DFT (PBEsol) gives ScInO3 in R3c a static k value of 16.5.